| compound | space group | system | theory | electronic DOS in a window of about ±0.4 eV centered on the Fermi energy [states/eV per atom] |
|---|---|---|---|---|
| Pt7Ta | C2/m | neutral O(i) defect, 32-atom supercell | HSE06 | 0.529 |
| Pt3RhZr2Si4 | P-4m2 | neutral V(Si) defect (site 1 of 3), 40-atom supercell | r²SCAN | 0.325 |
| Zr4C2SbAs | P-6m2 | neutral O(i) defect, 32-atom supercell | GGA-PBEsol | 0.407 |
| ordered Hf0.5Ti0.5S0.5Se1.5 | C2/m | - | rVV10 | 0.270 |
| A15 IrTi3 | - | Cu(Ti) defect, 1/24 substitution | HISS | 0.607 |
| Hf3VIr12 | P4/mmm | Pd substituting for Ir (site 2 of 5), 1 in 24 | r²SCAN | 0.590 |
| Sc4Pd2NiZn | R-3m | Ag substituting for Zn, 1 in 4 | GGA-PBEsol | 0.746 |
| Al2Ni2PtRu | P4mm | neutral Al(Ni) defect (13-fold site), 24-atom supercell | GGA-PBEsol | 0.762 |
| AgNiCa2C | P4/mmm | N(C) defect, 1/6 substitution | r²SCAN | 0.380 |
| IrRuMo3W3 | R3 | neutral Ru(Ir) defect, 32-atom supercell | AM05 | 1.016 |
| Cu2MgO3 | Pmmn | P(Mg) defect, doped with 12.5% phosphorus | HSE06 | 0.306 |
| AlHf2N MAX phase | - | - | HSE06 | 0.282 |
| WHfC | P31m | - | HSE06 | 0.335 |
| ZnNi3Ca2Si4 | P-4m2 | neutral V(Si) defect (site 3 of 3), 30-atom supercell | OFR2 | 0.476 |
| Al2Cu2PtRhTi2 | P-4m2 | neutral Rh(Al) defect, 32-atom supercell | rev-vdW-DF2 | 0.630 |
| Al2AuAg | P-1 | - | MS1 | 0.213 |